Simulation summary

- the gas-phase reaction ZrCl3(OtBu) → ZrCl3(OH) + Me2C=CH2: transition-state theory on PBE0-D3(BJ) (remark: not checked against measurements) log10 of the high-pressure-limit unimolecular rate constant k∞ in s⁻¹ at 400 °C -0.9
- the gas-phase reaction MoHI3 → MoI2 + HI: transition-state theory on CCSD(T)//ωB97M-V (remark: not checked against measurements; the program warned about an electronic state; the products need a change of spin) log10 of the high-pressure-limit unimolecular rate constant k∞ in s⁻¹ at 200 °C -14.9, log10 of the high-pressure-limit unimolecular rate constant k∞ in s⁻¹ at 300 °C -9.8, log10 of the high-pressure-limit unimolecular rate constant k∞ in s⁻¹ at 400 °C -6.2